Simulation summary

| crystal | space group | functional | result |
|---|---|---|---|
| BiGeTe$_3$ | R3m | r2SCAN+rVV10 | net magnetic moment 0.00 μB per atom |
| FePdAs | P4/nmm | DFT (PBEsol) | density 9.66 g/cm³; energy above competing phases 34 meV/atom; states at Fermi level 0.99 per eV per atom |